First-principles data

Q: What does HSE06 give for Br_{Te} in trigonal Te?
A: The distance between Br and its nearest neighbor Te in the +1 charge state is 2.89 Å, the Br displacement from the ideal lattice site, charge state +1 is 0.55 Å, the distance between Br and its nearest neighbor Te in the 0 charge state is 2.69 Å, the Br displacement from the ideal lattice site, charge state 0 is 0.51 Å, the distance between Br and its nearest neighbor Te in the -1 charge state is 2.63 Å and the Br displacement from the ideal lattice site, charge state -1 is 0.68 Å.